C2N2Te2 in P212121, at 1 GPa; HSE06+D3; mean electron effective mass: 1.56 electron masses